Calculated properties

Calculations on AlMe2Cl adsorbed on fluorinated wurtzite ZnO(10-10), with 11.9 F per nm² (coverage 0.75 per nm², intact) with rev-vdW-DF2//r²SCAN+rVV10 (remark: not checked against measurements; counts from the monomer, though the vapour can be largely dimers; the surface is metastable, as it has a lower form; at best metastable, as a reacted form is lower in r2SCAN+rVV10; a bond of the surface opens) yield an adsorption energy, defined as E(adsorbate/surface) − E(surface) − E(free adsorbate) of -1.69 eV.
With ωB97M-V//r²SCAN+rVV10, we obtain for SiH$_{4}$ on clean Ge(111)-(2×2) with adatoms and rest atoms (coverage 0.60 per nm², intact) (remark: the same calculation in r2SCAN+rVV10 missed its lab check) an adsorption energy, defined as E(adsorbate/surface) − E(surface) − E(free adsorbate) of -0.33 eV.